Simulation summary

| crystal | case | method | shortest nonbonded H···F distance between adsorbate H and surface F [angstrom] | largest H-H bond length change, adsorbed minus free molecule [angstrom] |
|---|---|---|---|---|
| H2 on rutile SnO2(110) with a fluorinated surface of 4.7 terminal and 4.7 bridging F per nm² | 0.78 intact molecules per nm² | r²SCAN+rVV10 | 2.71 | 0.003 |